Calculated properties

r²SCAN+rVV10 run on IrLa3Cl3 in I4132, cubic finished: total magnetic moment per atom = 0.00 μB per atom
r²SCAN+rVV10 run on Sn4CaTe5 in R-3m, rhombohedral finished: total magnetic moment per atom = 0.00 μB per atom
r2SCAN meta-GGA run on SrB2O4 in Pbcn, orthorhombic finished: total magnetic moment per atom = 0.00 μB per atom
r²SCAN+rVV10 run on ZrHf3N in P2/m, monoclinic finished: total magnetic moment per atom = 0.00 μB per atom
r2SCAN meta-GGA run on Zr3GaO in Cmcm finished: total magnetic moment per atom = 0.00 μB per atom
HSE06 hybrid DFT run on PbTe7S8O32 in P1, triclinic finished: total magnetic moment per atom = 0.00 μB per atom
DFT-LDA run on Ir2B in P63/mmc, hexagonal finished: total magnetic moment per atom = 0.00 μB per atom
r2SCAN meta-GGA run on Cu7Pt2 in Cmcm, orthorhombic finished: total magnetic moment per atom = 0.00 μB per atom
r²SCAN+rVV10 run on NaCl-type MgTe finished: total magnetic moment per atom = 0.00 μB per atom
r2SCAN meta-GGA run on Ag2BeSnSe4 in I-4 finished: total magnetic moment per atom = 0.00 μB per atom
rev-vdW-DF2 run on Ga2SeS in P3m1, trigonal finished: total magnetic moment per atom = 0.00 μB per atom
r²SCAN+rVV10 run on SrN6 in Fddd, orthorhombic finished: total magnetic moment per atom = 0.00 μB per atom
r2SCAN meta-GGA run on Ga8CoSm2 in P4/mmm, tetragonal (remark: 4f moments left out) finished: total magnetic moment per atom = 0.00 μB per atom
r2SCAN meta-GGA run on Co2Mo4C in Fd-3m, cubic finished: total magnetic moment per atom = 0.27 μB per atom
r2SCAN meta-GGA run on YTlTe4 in P4/nbm, tetragonal finished: total magnetic moment per atom = 0.00 μB per atom
r2SCAN meta-GGA run on Cu13Pd3 in Amm2, orthorhombic finished: total magnetic moment per atom = 0.00 μB per atom